Simulation summary

crystal & system & theory & Bader charge of the Br atom (defect charge +1) [e] \\
\hline
rhombohedral perovskite LaAlO3 & Br_{O} & r²SCAN & -0.76 \\